DFT results

SiTeS (Ima2) | HSE06+D3 (remark: doubtful: the cell and its end members may not have kept one structure) | enthalpy of mixing ΔH_mix from the Ibam end members SiS₂ and SiTe₂ 29.90 meV/atom